We ran ωB97X-D3(BJ) on gaseous Mn(OH)(hfac)⁺ (quintet, cation of: (hexafluoroacetylacetonato)(hydroxo)manganese) and found that its zero-point energy EZP is 2.216 eV.
We ran ωB97X-D3(BJ) on gaseous BH(tBu)2⁺ (doublet, cation of: bis(tert-butyl)borane) and found that its zero-point energy EZP is 6.936 eV.
We ran ωB97X-D3(BJ) on gaseous SnMe3(NiPr2)⁺ (doublet, cation of: (diisopropylamido)trimethyltin) and found that its zero-point energy EZP is 8.312 eV.
When gaseous WHEt5⁻ (doublet, rearranged, anion of: pentaethylhydridotungsten) is calculated with ωB97X-D3(BJ), the zero-point energy EZP is 9.016 eV.
We ran ωB97X-D3(BJ) on gaseous MoCl3(NCMe)⁻ (triplet, rearranged, anion of: (acetonitrile)trichloromolybdenum) and found that its zero-point energy EZP is 1.366 eV.
When gaseous Sc(NH2)(NEtMe)2⁻ (doublet, anion of: amidobis(ethylmethylamido)scandium) is calculated with ωB97X-D3(BJ), the zero-point energy EZP is 6.586 eV.
We ran ωB97X-D3(BJ) on gaseous PH(NEtMe)2 (name: bis(ethylmethylamino)phosphine) and found that its zero-point energy EZP is 6.377 eV.
We ran ωB97X-D3(BJ) on gaseous Ge(MeCp)2 (name: bis(methylcyclopentadienyl)germanium) and found that its zero-point energy EZP is 6.074 eV.